Computed values

With vdW-DF-cx, we obtain for V3B2 (space group P4/mbm) (+1.6% (001) biaxial strain, out-of-plane dimension fixed) a spectral reflectance at 589 nm of 53.90 %, a n at 589 nm of 3.828, an extinction coefficient at 589 nm of 3.147, a n at 193 nm of 1.512 and an extinction coefficient at 193 nm of 2.265.
With DFT (r2SCAN), we obtain for La2Ni4CuSi3 (space group P-4m2) a spectral reflectance at 589 nm of 53.65 %, a n at 589 nm of 2.540, an extinction coefficient at 589 nm of 3.064, a n at 193 nm of 1.616 and an extinction coefficient at 193 nm of 1.933.